DFT results

| formula | space group | system | theory | formation energy [eV] |
|---|---|---|---|---|
| Cs2Li2ThSe4 | C2/m | neutral lithium on the selenium site (Li_Se) (3-fold site), 27-atom cell, from the pure elements | r²SCAN | 5.7 |